{"compound": "MgZnO2", "space_group": "Cm", "system": "(010) surface, 6.5 Å film", "method": "PBE0@PBE", "calculated E_gap [eV]": 4.64, "experimental value": "Mg0.5Zn0.5O (alloy): band gap 4.5 eV (film)"}